r2SCANh predicts that monoclinic CaGa2O4 has a calculated Eg^dir of 4.70 eV, a ρ_calc of 4.39 g cm⁻³ and an energy relative to competing phases of 1 meV/atom.